Within r2SCAN, an O atom (bonded to 3 In; 3.67 Å from the defect) at interstitial H (charge +1; as a hydroxyl; nearest metals In at 2.3 Å, Ga at 2.4 Å, In at 2.5 Å, Ga at 2.6 Å and Ga at 2.9 Å) in InGaZnO4 (amorphous) (remark: not checked against measurements; a learned potential made the glass; without the cell's charged background, about 0.2 eV higher per unit of positive charge; with the core hole its sign may differ) is found to have an initial-state O 1s binding-energy shift (relative to its element's mean in the defect-free film) of -0.27 eV and an initial-state O 1s binding-energy shift (relative to the same atom without the defect) of 0.15 eV.

An In atom (bonded to 6 O; to 5 O without the defect; 2.81 Å from the defect) at interstitial H (charge -1; as a hydroxyl; nearest metals Zn at 2.7 Å, Ga at 2.7 Å, Zn at 2.7 Å, In at 2.8 Å and In at 3.0 Å) in amorphous In-Ga-Zn oxide (In:Ga:Zn = 4:2:3) was studied in r2SCAN (remark: such values missed their lab check, which had only other elements; a learned potential made the glass; metals trap two of the electrons, and in HSE06 such forms are almost never as stable as charge +1; includes a lasting rearrangement of the glass; the sign means little, as η is near 1), where its quadrupole coupling C_Q of ¹¹⁵In equals 134 MHz and its field-gradient asymmetry η equals 1.

an isolated neutral Cl–Rb atom pair (pair energy minus the sum of the isolated-atom energies, lowest state found) was studied in scalar-relativistic Hartree-Fock (remark: not checked against measurements), where its interaction energy (1.8 Å apart) equals 7.163 eV, its interaction energy (2 Å apart) equals 1.896 eV and its interaction energy (2.2 Å apart) equals -0.957 eV.

Within r2SCAN + T-matrix and Boltzmann transport, a Co substitutional on Ge in zinc blende Ge0.5Si0.5 (ordered model, q = -1, n_def = 1×10²⁰ cm⁻³, without phonon-carrier scattering) (remark: this method missed its lab check on dopants that give free carriers; rough, as its electronic state depends on the k-points; the real, disordered material conducts heat much less well; rough, as its distortion may be an artifact of one k-point) is found to have a mean phonon-defect scattering rate from the mass change alone (0.5 THz) of 0.00034 ns⁻¹, a mean phonon-defect scattering rate from the mass change alone (1 THz) of 0.0058 ns⁻¹, a mean phonon-defect scattering rate from the mass change alone (1.5 THz) of 0.033 ns⁻¹, a mean phonon-defect scattering rate from the mass change alone (2 THz) of 0.14 ns⁻¹, a mean phonon-defect scattering rate from the mass change alone (3 THz) of 1.9 ns⁻¹ and a mean phonon-defect scattering rate from the mass change alone (4 THz) of 4.4 ns⁻¹.

Within PBE0-D3(BJ)//ωB97X-D3(BJ), the gas-phase dissociative ionization e⁻ + SiMe2(iBu) → SiMe2⁺ + iBu + 2 e⁻ (remark: not checked against measurements) is found to have a thermochemical threshold energy at 0 K of 10.26 eV.

Within rev-vdW-DF2, the reaction Al(CH3CH(CH2)CH3)(EtCp)* → Al(EtCp)* + CH3CH(CH2)CH3* on Al/Ni-terminated NiAl(110) (remark: this method puts whole depositions too far uphill) is found to have a reaction energy (each species adsorbed separately) of -0.08 eV.

Within rev-vdW-DF2, the reaction CH3CHO* → CH2CHO* + H* on Mo(110) (remark: this method missed its lab check) is found to have an activation barrier from the adsorbed reactant of 0.31 eV and an energy of the transition state relative to the gas-phase reactant of -1.82 eV.

Within harmonic transition-state theory on optB88-vdW//rev-vdW-DF2, the reaction Al(N(CH3)2)I* → Al(N(CH3)2)* + I* on Al-terminated θ-CuAl2(001) (remark: the same calculation in rev-vdW-DF2 missed its lab check on barriers; the surface itself rearranges) is found to have a log10 of the forward rate constant in s⁻¹ (200 °C) of 6.2, a log10 of the forward rate constant in s⁻¹ (300 °C) of 7.3, a log10 of the forward rate constant in s⁻¹ (400 °C) of 8.0 and a log10 of the backward rate constant in s⁻¹ (300 °C, per site at unit coverages) of 11.6.

Within r2SCAN+rVV10, an individual C atom on an uncovered MgO(100) substrate is found to have a distance to the nearest O atom (at the easiest hop's saddle) of 1.89 Å, a height above the clean surface's outermost atom (at the easiest hop's saddle) of 1.24 Å, a Bader charge (at the easiest hop's saddle) of -0.56 e and a magnitude of its Hirshfeld spin moment (at the easiest hop's saddle) of 0.00 μB.

Within ωB97M-V//ωB97X-D3(BJ), gaseous MoO(OH)2 (name: dihydroxooxomolybdenum) (remark: a ground state's spin is unsure) is found to have a Mo 4d share of the orbital emptied by vertical ionization of 70 %, a O 2p share of the orbital emptied by vertical ionization of 25 %, a share of the orbital emptied by vertical ionization that lies outside the free atoms' occupied shells of 4 % and a root-mean-square radius of the orbital emptied by vertical ionization of 1.4 Å.

The reaction SiCl2(g) + H* → SiHCl2* (insertion in a surface bond) at a surface Si atom on H/Si(001)-(2×1) with ε∥ = +3.0% (2.51 nm² surface cell) was studied in transition-state theory on r2SCAN+rVV10 (remark: not checked against measurements), where its log10 of the rate constant of crossing the barrier in s⁻¹ (from the adsorbed state, 800 °C) equals 9.5 and its log10 of the rate constant of crossing the barrier in s⁻¹ (from the adsorbed state, 1000 °C) equals 9.9.

Within transition-state theory on optB88-vdW//r2SCAN+rVV10, the reaction O-H* + MoOF4 → O-MoOF3* + HF at a full inhibitor layer of (dimethylamino)trimethylsilane (bound by SiMe3(NMe2) + H* → SiC3H9* + C2H7N; 2.7 per nm²), less one molecule per cell, on amorphous Al2O3 with 7.2 OH/nm² (1.11 nm² surface unit cell, gas-phase pressure of 10 Pa) (remark: not checked against measurements; one patch of a glass that a learned potential made; the slab has a lower form; with estimated vibrations) is found to have a Arrhenius activation energy of the reaction from the adsorbed state (400 °C) of 0.71 eV, a log10 of the rate constant of the reaction from the adsorbed state in s⁻¹ (400 °C) of 8.0, a log10 of the reverse rate constant in s⁻¹ (400 °C) of 3.1, a Arrhenius activation energy of desorption of the gaseous product (400 °C) of 0.89 eV, a log10 of the rate constant of desorption of the gaseous product in s⁻¹ (400 °C) of 7.5 and a log10 of the reaction probability per collision (400 °C) of 0.0.

the B-doped Σ5 (001) twist grain boundary of fcc Rh (interstitial, 2.77 solute atoms/nm²) was studied in LAK + Landauer transport (remark: the same calculation in r2SCAN missed its lab check on pure metals' clean boundaries; the solute changed the boundary's structure; the functionals differ widely on the added resistance; may not be converged), where its specific resistance added to the clean boundary's equals 0.038 fΩ m², its specific resistance equals 0.413 fΩ m², its mean electron reflection probability equals 49.7 % and its Landauer conductance per area equals 1.205 ×10¹⁵ S/m².

Within HSE06, a V_O filled by two H in amorphous In-Ga-Zn-O, In:Ga:Zn = 3:1:1 (mean value over the sites) (remark: a learned potential made the glass; not checked against measurements; the RPA puts such levels lower in energy) is found to have a transition level below conduction band (+2/0) of -0.87 eV and a transition level below conduction band (+2/0, after any downhill hop at each charge) of -0.69 eV.

a single Ru adatom on Co(0001) with Pt in a quarter of its top layer was studied in RPBE (remark: not checked against measurements; the added element's arrangement is assumed), where its hopping diffusion barrier in the easiest direction equals 0.611 eV.

the Br⁻ + SiI2⁺ ion-pair channel of gas-phase SiBrI2 under electron impact was studied in CCSD(T)//ωB97X-D3(BJ) (remark: not checked against measurements), where its thermochemical threshold energy at 0 K equals 7.62 eV.

Within HISS + one-dimensional multiphonon theory with HSE06 coupling, interstitial Ir in monoclinic HfO2 (P21/c) (net spin 1 μB at charge +4 and 0 μB at charge +3) (remark: an unsure charge correction; the host also self-traps holes; the repulsion is overstated; such values missed their lab check badly, and real capture can be far faster) is found to have a direct multiphonon capture cross-section at 300 K (hole capture at charge +3) of 3.2e-22 cm².

the gas-phase dissociative ionization e⁻ + NHEt → C2H5⁺ + NH + 2 e⁻ (parent molecule: ethylaminyl radical) was studied in r2SCAN-D4//ωB97X-D3(BJ) (remark: not checked against measurements), where its thermochemical threshold energy at 0 K equals 11.50 eV.

Within r2SCAN, Bi interstitial in a-Ti42C17N41 (initially placed in the largest voids and relaxed, averaged over sites) (remark: not checked against measurements; a learned potential made the glass; the glass settled further at some sites) is found to have a solution energy (against bulk Bi) of 1.75 eV.

Within RPBE + a Boltzmann size-effect model, rutile-type IrO2 (grain-boundary-free, perfectly rough surfaces (p = 0), orientationally averaged) (remark: not checked against measurements; its bulk resistivity comes from a calculation that missed its lab check) is found to have a thin-film resistivity at 295 K (5 nm thick) of 22.0 μΩ cm, a thin-film resistivity at 295 K (10 nm thick) of 16.3 μΩ cm, a thin-film resistivity at 295 K (20 nm thick) of 13.1 μΩ cm and a thin-film resistivity at 295 K (50 nm thick) of 11.2 μΩ cm.

An ordered alloy formed by replacing 1 out of every 8 N atoms with Si in GaN (P63mc) (wurtzite, charge-neutral Ga8N7Si supercell, space group P3m1, uniaxial tension along [0001], other stress components relaxed) was studied in HSE06 on r2SCAN geometries (remark: on a coarse k-mesh that may miss the band edges), where its band gap (from the highest filled to the lowest empty level, so zero if the guest adds carriers, at r2SCAN's highest stress) equals 0.00 eV.

the transition state of the gas-phase protolysis SiH3N(CH3)2 + HI → SiH3I + HN(CH3)2 (singlet path, step 2 of 2) was studied in ωB97X-D3(BJ), where its Si-N distance (bond that the reaction breaks) equals 1.98 Å, its Si-N Mayer bond order (bond that the reaction breaks) equals 0.66, its H-I distance (bond that the reaction breaks) equals 2.56 Å, its H-I Mayer bond order (bond that the reaction breaks) equals 0.08, its Si-I distance (bond that the reaction forms) equals 2.73 Å and its Si-I Mayer bond order (bond that the reaction forms) equals 0.72.

Cl-decorated O vacancy near the interface of amorphous HfO2 on amorphous In2O3 (2.0 Å into the a-HfO2 from interface 1) was studied in HSE06 (remark: one site in one model; a lower structure may be missing; includes a wider rearrangement of the stack; not checked against measurements), where its passivation reaction energy (negative if exothermic) exchanging atoms with Cl2 molecules (Fermi level at mid-gap of amorphous In2O3) equals -0.12 eV and its passivation reaction energy (negative if exothermic) from HCl, releasing 1/2 H2 (Fermi level at mid-gap of amorphous In2O3) equals 0.86 eV.

Within PBE0-D3(BJ)/SMD//B3LYP-D4, the aqueous reaction H2O + SnH3(SiH3) → SiH3(OH) + SnH4 (undissociated molecules at 1 mol/L in pure water, no explicit solvent) (remark: checked against only a few measurements) is found to have a Gibbs energy of reaction at 25 °C of -42.0 kJ/mol.

H at the Σ9 (221)[1-10] symmetric tilt grain boundary in fcc Ir (one solute atom per 0.89 nm²) was studied in PBEsol (remark: only its sign in r2SCAN was checked against measurements), where its Rice-Wang change in the work of separation per solute atom (negative if embrittling) (solute left where the cleavage finds it) equals -0.66 eV.

gaseous Zn(OiPr)2 (name: diisopropoxozinc) was studied in ωB97X-D3(BJ), where its zero-point energy equals 5.354 eV.

the bimolecular step Ti(N(CH3)2)2Cl2(ad) + AlCl2(ad) → Ti(N(CH3)2)2Cl(ad) + AlCl3(ad) on the Al-terminated γ-TiAl(110) slab was studied in harmonic transition-state theory on RPBE//rev-vdW-DF2, where its log10 of the forward rate constant in s⁻¹ (200 °C, per site at unit coverages) equals 6.6, its log10 of the forward rate constant in s⁻¹ (300 °C, per site at unit coverages) equals 7.6, its log10 of the forward rate constant in s⁻¹ (400 °C, per site at unit coverages) equals 8.3 and its log10 of the backward rate constant in s⁻¹ (300 °C, per site at unit coverages) equals 4.9.

Within rev-vdW-DF2, a parallel bilayer of MoSe2 on WSe2 midway between AbA BcB and AbA CaC stacking (stacking written bottom first, anions in caps, coherently strained layers, applied E_z = D/ε_0 with +z up the layer normal, fixed geometry) (remark: not checked against measurements) is found to have an energy relative to AbA BcB stacking at -2 V/nm of 18.04 meV per unit cell, an energy relative to AbA BcB stacking at -1 V/nm of 17.76 meV per unit cell, an energy relative to AbA BcB stacking at -0.4 V/nm of 17.58 meV per unit cell, an energy relative to AbA BcB stacking at 0 V/nm of 17.46 meV per unit cell, an energy relative to AbA BcB stacking at 0.4 V/nm of 17.34 meV per unit cell and an energy relative to AbA BcB stacking at 1 V/nm of 17.15 meV per unit cell.

Within CCSD(T)//ωB97X-D3(BJ), the gas-phase dissociative electron attachment e⁻ + nBuNH2 → nPr⁻ + CH2NH2 (parent molecule: butylamine) (remark: not checked against measurements) is found to have a thermochemical threshold energy at 0 K of 3.49 eV.

Within PBE0-D3(BJ)//ωB97X-D3(BJ), the gas-phase dissociative electron attachment e⁻ + NHCl → NCl⁻ + H (remark: not checked against measurements) is found to have a thermochemical threshold energy at 0 K of 2.64 eV.

Within scalar-relativistic PBE0, an isolated neutral Rh–W atom pair (pair energy minus the sum of the isolated-atom energies, lowest state found) (remark: not checked against measurements; lacks spin-orbit coupling, which matters here) is found to have an interaction energy (1.1 Å apart) of 135.9 eV, an interaction energy (1.2 Å apart) of 80.89 eV, an interaction energy (1.3 Å apart) of 47.11 eV, an interaction energy (1.4 Å apart) of 26.34 eV, an interaction energy (1.5 Å apart) of 13.68 eV and an interaction energy (1.6 Å apart) of 6.085 eV.

Within PBE0-D3(BJ)//ωB97X-D3(BJ), gaseous ZrF2(NMe2)2 (name: bis(dimethylamido)difluorozirconium) (remark: not checked against measurements; the ion is at best metastable) is found to have an anion vertical detachment energy of 1.17 eV.